Calculated properties

* Sb₃AsTe₆ (P2₁/m), hole carriers: HSE06+SOC Seebeck coefficient at 900 K (doping 1e+18 per cm³) -133 μV/K, Seebeck coefficient at 900 K (doping 1e+19 per cm³) -97 μV/K, Seebeck coefficient at 900 K (doping 1e+20 per cm³) 177 μV/K, Seebeck coefficient at 900 K (doping 1e+21 per cm³) 95 μV/K
* La₃Cu₃Sb₄ (I4̄3d), at 600 K: r2SCAN lattice thermal conductivity 1.3 W/(m K), isotopically pure lattice thermal conductivity 1.4 W/(m K), lattice thermal conductivity in 100 nm grains 1.1 W/(m K), lattice thermal diffusivity 0.76 mm²/s, isochoric heat capacity 1.70 MJ/(m³ K), heat capacity weighted anharmonic linewidth percent of frequency 2.6
* Co(CH4N2S)2(SCN)2 (P-1): r²SCAN+rVV10 rms displacement at 298 K (S, a) 0.145 Å, rms displacement at 298 K (S, b) 0.166 Å, rms displacement at 298 K (S, c) 0.131 Å
* perovskite lanthanum rhodium oxide: r2SCAN mean phonon frequency (La) 133 cm-1, mean phonon frequency (Rh) 231 cm-1, mean phonon frequency (O) 407 cm-1